Computed values

crystal & case & functional & remark & result \\
\hline
amorphous Sc2O3 & one triplet O2 molecule & r2SCAN on r2SCAN+rVV10 geometries & not checked against measurements; a learned potential made the glass; the search can miss sites where the gas takes an electron or reacts; for the intact gas, which may also react with the glass; may be too low, as a cell with no path isn't counted; in some cells what the saddle joins is unconfirmed, or the gas is partly an ion, which semilocal DFT favours, or some of the gas's spin passes to the glass, or a lower path may be missing, or the top is approximate, as no saddle converged, or one of the path's saddles is unconfirmed, so the barrier may be too low & median permeation barrier over 4 cells (highest point on the lowest-barrier path through the glass, relative to the free gas) 4.15 eV; median diffusion activation energy E$_{D}$ (4 cells, maximum along the most favourable pathway through the glass, measured from the most stable site) 2.64 eV \\
amorphous Si$_{40}$O$_{70}$ cell representing SiOₓ at x = 1.75 & one HF molecule & r2SCAN on r2SCAN+rVV10 geometries & not checked against measurements; the glass is a bond-switching model; in some cells one of the path's saddles is unconfirmed, so the barrier may be too low & median permeation barrier over 5 cells (highest point on the lowest-barrier path through the glass, relative to the free gas) 0.22 eV; median diffusion activation energy E$_{D}$ (5 cells, maximum along the most favourable pathway through the glass, measured from the most stable site) 0.57 eV \\
TiSi$_{2}$O$_{6}$ glass & one Cl2 molecule, at one cell's bottleneck, in a ring of 2 Ti, 4 Si and 6 O atoms, centred 2.27 Å from the nearest atom of the undisturbed glass, closest contact Cl to O 2.69 Å & rev-vdW-DF2 on r2SCAN+rVV10 geometries & not checked against measurements; a learned potential made the glass; bonds of the glass change; for the intact gas, which may also react with the glass & energy barrier for permeation from the gas phase to the highest saddle point on the most favourable path through the glass 1.40 eV; migration barrier from the lowest-energy site to the highest saddle point on the most favorable path through the glass 1.91 eV \\
InGaZnO$_{4}$ glass & one N2 molecule, at one cell's bottleneck, in a ring of 4 In, 2 Zn and 6 O atoms, centred 1.84 Å from the nearest atom of the undisturbed glass, closest contact N to Zn 2.06 Å & PBE0-D3(BJ) on r2SCAN+rVV10 geometries & not checked against measurements; a learned potential made the glass; bonds of the glass change; a lower path may be missing & energy barrier for permeation from the gas phase to the highest saddle point on the most favourable path through the glass 3.95 eV; migration barrier from the lowest-energy site to the highest saddle point on the most favorable path through the glass 2.70 eV \\
ZrSiO$_{4}$ glass & one Ar atom, at one cell's bottleneck, in a ring of 5 Zr, 4 Si and 9 O atoms, centred 1.83 Å from the nearest atom of the undisturbed glass, closest contact Ar to O 2.57 Å & r2SCAN on r2SCAN+rVV10 geometries & not checked against measurements; a learned potential made the glass; bonds of the glass change & energy barrier for permeation from the gas phase to the highest saddle point on the most favourable path through the glass 1.97 eV; migration barrier from the lowest-energy site to the highest saddle point on the most favorable path through the glass 1.35 eV \\
La$_{2}$Si$_{2}$O$_{7}$ glass & one He atom, at one cell's bottleneck, in a ring of 3 La, 1 Si and 4 O atoms, centred 1.54 Å from the nearest atom of the undisturbed glass, closest contact He to O 2.30 Å & r2SCAN on r2SCAN+rVV10 geometries & not checked against measurements; a learned potential made the glass; bonds of the glass change & energy barrier for permeation from the gas phase to the highest saddle point on the most favourable path through the glass 0.96 eV; migration barrier from the lowest-energy site to the highest saddle point on the most favorable path through the glass 0.95 eV \\
LaAlO$_{3}$ glass & one H2 molecule, at one cell's bottleneck, in a ring of 2 Al, 4 La and 6 O atoms, centred 1.61 Å from the nearest atom of the undisturbed glass, closest contact H to O 1.61 Å & r2SCAN on r2SCAN+rVV10 geometries & not checked against measurements; a learned potential made the glass; bonds of the glass change; for the intact gas, which may also react with the glass & energy barrier for permeation from the gas phase to the highest saddle point on the most favourable path through the glass 1.55 eV; migration barrier from the lowest-energy site to the highest saddle point on the most favorable path through the glass 1.43 eV \\
amorphous Na2Si2O5 & one He atom, at one cell's bottleneck, in a ring of 1 Na, 5 Si and 6 O atoms, centred 1.51 Å from the nearest atom of the undisturbed glass, closest contact He to Na 2.01 Å & r2SCAN+rVV10 & not checked against measurements; a learned potential made the glass; the top is approximate, as no saddle converged & energy barrier for permeation from the gas phase to the highest saddle point on the most favourable path through the glass 0.63 eV; migration barrier from the lowest-energy site to the highest saddle point on the most favorable path through the glass 0.61 eV; zero-point vibrational energy correction to the permeation barrier height 0.06 eV \\
amorphous SiOCN (hydrogen content 11 at.%, cell composition Si$_{40}$O$_{40}$N$_{18}$C$_{10}$H$_{14}$) & one NO molecule, at one cell's bottleneck, in a ring of 8 Si, 2 C, 1 N and 5 O atoms, centred 1.96 Å from the nearest atom of the undisturbed glass, closest contact N to H 2.33 Å & rev-vdW-DF2 on r2SCAN+rVV10 geometries & not checked against measurements; the glass is a bond-switching model; the search can miss sites where the gas takes an electron or reacts & energy barrier for permeation from the gas phase to the highest saddle point on the most favourable path through the glass 0.88 eV; migration barrier from the lowest-energy site to the highest saddle point on the most favorable path through the glass 1.25 eV \\
Hf$_{2}$Si$_{2}$O$_{5}$N$_{2}$ glass & one H2O molecule, at one cell's bottleneck, in a ring of 3 Hf, 2 Si, 1 N and 4 O atoms, centred 1.84 Å from the nearest atom of the undisturbed glass, closest contact H to O 1.45 Å & rev-vdW-DF2 on r2SCAN+rVV10 geometries & not checked against measurements; a learned potential made the glass; for the intact gas, which may also react with the glass & energy barrier for permeation from the gas phase to the highest saddle point on the most favourable path through the glass 1.53 eV; migration barrier from the lowest-energy site to the highest saddle point on the most favorable path through the glass 2.62 eV \\
MgAl$_{2}$O$_{4}$ glass & one Kr atom, at one cell's bottleneck, in a ring of 4 Al, 2 Mg and 6 O atoms, centred 1.55 Å from the nearest atom of the undisturbed glass, closest contact Kr to Al 2.59 Å & PBE0-D3(BJ) on r2SCAN+rVV10 geometries & not checked against measurements; a learned potential made the glass; bonds of the glass change; a lower path may be missing & energy barrier for permeation from the gas phase to the highest saddle point on the most favourable path through the glass 5.04 eV; migration barrier from the lowest-energy site to the highest saddle point on the most favorable path through the glass 4.12 eV \\
amorphous Zr2Al2O7 & one Ar atom, at one cell's bottleneck, in a ring of 4 Al, 1 Zr and 5 O atoms, centred 1.76 Å from the nearest atom of the undisturbed glass, closest contact Ar to O 2.34 Å & r2SCAN on r2SCAN+rVV10 geometries & not checked against measurements; a learned potential made the glass; bonds of the glass change; a lower path may be missing & energy barrier for permeation from the gas phase to the highest saddle point on the most favourable path through the glass 5.85 eV; migration barrier from the lowest-energy site to the highest saddle point on the most favorable path through the glass 4.29 eV \\
CaMgSi$_{2}$O$_{6}$ glass & one H2 molecule, at one cell's bottleneck, in a ring of 2 Mg, 3 Si and 5 O atoms, centred 2.01 Å from the nearest atom of the undisturbed glass, closest contact H to O 2.16 Å & r2SCAN on r2SCAN+rVV10 geometries & not checked against measurements; a learned potential made the glass; one of the path's saddles is unconfirmed, so the barrier may be too low & energy barrier for permeation from the gas phase to the highest saddle point on the most favourable path through the glass 0.89 eV; migration barrier from the lowest-energy site to the highest saddle point on the most favorable path through the glass 0.85 eV \\
GeSe$_{2}$ glass & one He atom & r2SCAN+rVV10 & not checked against measurements; a learned potential made the glass & median permeation barrier over 5 cells (highest point on the lowest-barrier path through the glass, relative to the free gas) 0.28 eV; median ZPE-corrected permeation barrier over 5 cells, from the free gas to the highest point of the easiest path through the amorphous network 0.32 eV; median diffusion activation energy E$_{D}$ (5 cells, maximum along the most favourable pathway through the glass, measured from the most stable site) 0.31 eV; ZPE-corrected diffusion barrier (highest point on the lowest-barrier path through the glass, relative to the most stable site, median of 5 cells) 0.33 eV \\
Al$_{3}$O$_{3}$N glass & one Ne atom & r2SCAN on r2SCAN+rVV10 geometries & not checked against measurements; a learned potential made the glass; in some cells the top is approximate, as no saddle converged, or what the saddle joins is unconfirmed, or the barrier is only a lower bound for its path & median permeation barrier over 5 cells (highest point on the lowest-barrier path through the glass, relative to the free gas) 3.10 eV; median diffusion activation energy E$_{D}$ (5 cells, maximum along the most favourable pathway through the glass, measured from the most stable site) 2.40 eV \\
Ta$_{3}$N$_{5}$ glass & one Ar atom & r2SCAN on r2SCAN+rVV10 geometries & not checked against measurements; a learned potential made the glass; in some cells a lower path may be missing, or what the saddle joins is unconfirmed, or the barrier is only a lower bound for its path & median permeation barrier over 5 cells (highest point on the lowest-barrier path through the glass, relative to the free gas) 6.05 eV \\